Computed values

- ordered PbS0.75Se0.25 (R-3m): GGA-PBEsol volume 26.3 Å³ per atom